DFT results

Calculations on rhombohedral Au4Ag2MgLa (space group R-3m) with r2SCAN yield an Im ε_inter at ħω = 3 eV of 6.7 and an Im ε_inter at ħω = 5 eV of 5.5.
With r2SCAN, we obtain for Hf3Au4Al2 (space group C2/m) an Im ε_inter at ħω = 0.5 eV of 52, an Im ε_inter at ħω = 0.75 eV of 30, an Im ε_inter at ħω = 1 eV of 23, an Im ε_inter at ħω = 1.25 eV of 21, an Im ε_inter at ħω = 1.5 eV of 20 and an Im ε_inter at ħω = 2 eV of 19.
With r2SCAN, we obtain for SrCu6Si4 (space group P-6m2) an Im ε_inter at ħω = 0.5 eV of 91, an Im ε_inter at ħω = 0.75 eV of 62, an Im ε_inter at ħω = 1 eV of 43, an Im ε_inter at ħω = 1.25 eV of 39, an Im ε_inter at ħω = 1.5 eV of 30 and an Im ε_inter at ħω = 2 eV of 16.
With r2SCAN+rVV10, we obtain for La2SnSb (space group Cmcm) an Im ε_inter at ħω = 0.5 eV of 19, an Im ε_inter at ħω = 0.75 eV of 15, an Im ε_inter at ħω = 1 eV of 17, an Im ε_inter at ħω = 1.25 eV of 12, an Im ε_inter at ħω = 1.5 eV of 9.8 and an Im ε_inter at ħω = 2 eV of 13.
Calculations on tetragonal InRh5Ca2As2 (space group P4/mbm) with r2SCAN yield an Im ε_inter at ħω = 3 eV of 9.4 and an Im ε_inter at ħω = 5 eV of 6.5.
With r2SCAN, we obtain for La7Co2Ga2 (space group Cmmm) an Im ε_inter at ħω = 0.5 eV of 65, an Im ε_inter at ħω = 0.75 eV of 37, an Im ε_inter at ħω = 1 eV of 34, an Im ε_inter at ħω = 1.25 eV of 27, an Im ε_inter at ħω = 1.5 eV of 24 and an Im ε_inter at ħω = 2 eV of 22.
Calculations on orthorhombic Rh3Ni3V2 (space group Pmmm) with r2SCAN yield an Im ε_inter at ħω = 0.5 eV of 60, an Im ε_inter at ħω = 0.75 eV of 58, an Im ε_inter at ħω = 1 eV of 66, an Im ε_inter at ħω = 1.25 eV of 68, an Im ε_inter at ħω = 1.5 eV of 69 and an Im ε_inter at ħω = 2 eV of 48.
Calculations on monoclinic GaMg3Ca (space group P21/m) with r2SCAN yield an Im ε_inter at ħω = 3 eV of 8.1 and an Im ε_inter at ħω = 5 eV of 2.8.
With r2SCAN, we obtain for Hf2NiAl3 (space group P63/mmc) an Im ε_inter at ħω = 0.5 eV of 55, an Im ε_inter at ħω = 0.75 eV of 47, an Im ε_inter at ħω = 1 eV of 29, an Im ε_inter at ħω = 1.25 eV of 24, an Im ε_inter at ħω = 1.5 eV of 18 and an Im ε_inter at ħω = 2 eV of 21.
With r2SCAN, we obtain for inverse Heusler RuFe2Si an Im ε_inter at ħω = 3 eV of 14 and an Im ε_inter at ħω = 5 eV of 9.0.
With r2SCAN, we obtain for Nb6BiSb (space group Pm-3) an Im ε_inter at ħω = 0.5 eV of 95, an Im ε_inter at ħω = 0.75 eV of 56, an Im ε_inter at ħω = 1 eV of 41, an Im ε_inter at ħω = 1.25 eV of 37, an Im ε_inter at ħω = 1.5 eV of 40 and an Im ε_inter at ħω = 2 eV of 29.
Calculations on Hf2BN (space group Cmcm) with r2SCAN yield an Im ε_inter at ħω = 0.5 eV of 50, an Im ε_inter at ħω = 0.75 eV of 42, an Im ε_inter at ħω = 1 eV of 33, an Im ε_inter at ħω = 1.25 eV of 27, an Im ε_inter at ħω = 1.5 eV of 28 and an Im ε_inter at ħω = 2 eV of 16.
Calculations on orthorhombic Al2InLa8 (space group Immm) with r2SCAN yield an Im ε_inter at ħω = 0.5 eV of 88, an Im ε_inter at ħω = 0.75 eV of 60, an Im ε_inter at ħω = 1 eV of 44, an Im ε_inter at ħω = 1.25 eV of 41, an Im ε_inter at ħω = 1.5 eV of 37 and an Im ε_inter at ħω = 2 eV of 24.
Calculations on orthorhombic Zn6Zr5Hf (space group Cmmm) with r2SCAN yield an Im ε_inter at ħω = 0.5 eV of 54, an Im ε_inter at ħω = 0.75 eV of 41, an Im ε_inter at ħω = 1 eV of 29, an Im ε_inter at ħω = 1.25 eV of 24, an Im ε_inter at ħω = 1.5 eV of 23 and an Im ε_inter at ħω = 2 eV of 29.
Calculations on tetragonal Zn2LaSi2 (space group P4/mmm) with r2SCAN yield an Im ε_inter at ħω = 0.5 eV of 22, an Im ε_inter at ħω = 0.75 eV of 29, an Im ε_inter at ħω = 1 eV of 29, an Im ε_inter at ħω = 1.25 eV of 32, an Im ε_inter at ħω = 1.5 eV of 36 and an Im ε_inter at ħω = 2 eV of 25.
With r2SCAN, we obtain for hexagonal V6ScGe6 (space group P6/mmm) an Im ε_inter at ħω = 3 eV of 14 and an Im ε_inter at ħω = 5 eV of 15.
Calculations on tetragonal CoMgP (space group P4/nmm) with r2SCAN yield an Im ε_inter at ħω = 0.5 eV of 72, an Im ε_inter at ħω = 0.75 eV of 27, an Im ε_inter at ħω = 1 eV of 14, an Im ε_inter at ħω = 1.25 eV of 15, an Im ε_inter at ħω = 1.5 eV of 13 and an Im ε_inter at ħω = 2 eV of 8.8.
Calculations on orthorhombic Au4Ag4Ca3 (space group Immm) with r2SCAN yield an Im ε_inter at ħω = 0.5 eV of 88, an Im ε_inter at ħω = 0.75 eV of 47, an Im ε_inter at ħω = 1 eV of 30, an Im ε_inter at ħω = 1.25 eV of 25, an Im ε_inter at ħω = 1.5 eV of 24 and an Im ε_inter at ħω = 2 eV of 12.
Calculations on orthorhombic Ni5HfP4 (space group Immm) with r2SCAN yield an Im ε_inter at ħω = 3 eV of 12 and an Im ε_inter at ħω = 5 eV of 9.8.
Calculations on tetragonal ZnNiYSi2 (space group I-4m2) with r2SCAN yield an Im ε_inter at ħω = 3 eV of 16 and an Im ε_inter at ħω = 5 eV of 9.9.
Calculations on Zn2Ga6Sn (space group P4/mmm) with r2SCAN yield an Im ε_inter at ħω = 3 eV of 6.4 and an Im ε_inter at ħω = 5 eV of 1.5.
Calculations on hexagonal Sn2In2SrBa (space group P63/mmc) with r2SCAN yield an Im ε_inter at ħω = 0.5 eV of 5.2, an Im ε_inter at ħω = 0.75 eV of 23, an Im ε_inter at ħω = 1 eV of 18, an Im ε_inter at ħω = 1.25 eV of 19, an Im ε_inter at ħω = 1.5 eV of 19 and an Im ε_inter at ħω = 2 eV of 22.
Calculations on Ni2Ir (space group Immm) with r2SCAN yield an Im ε_inter at ħω = 0.5 eV of 95, an Im ε_inter at ħω = 0.75 eV of 88, an Im ε_inter at ħω = 1 eV of 70, an Im ε_inter at ħω = 1.25 eV of 53, an Im ε_inter at ħω = 1.5 eV of 46 and an Im ε_inter at ħω = 2 eV of 29.
Calculations on monoclinic Au2Pd4La3 (space group C2/m) with r2SCAN yield an Im ε_inter at ħω = 3 eV of 14 and an Im ε_inter at ħω = 5 eV of 7.0.